Crystal	System	Method	Remark	Result
Ru at the Σ9 (221)[1-10] symmetric tilt grain boundary in fcc Rh	one solute atom per 0.87 nm²	r2SCAN meta-GGA	not checked against measurements; the host has moments that may be an artifact	surface binding energy of the solute relative to a substitutional site in bulk Rh, negative for binding, at the most stable site on either fracture surface -0.10 eV
Mn at the CSL interface of Rh(111) with two graphene layers	0.81 nm² per solute atom, 13:16 coincidence of surface unit cells, 13.9° in-plane rotation, strain in graphene of -1.6% and -1.6%	r2SCAN+rVV10	not checked against measurements; an idealized interface, with no sites tried inside the graphene; the host has moments that may be an artifact	E_seg^FS, solute from a bulk substitutional site in Rh to the Rh fracture surface (negative = binding) -0.31 eV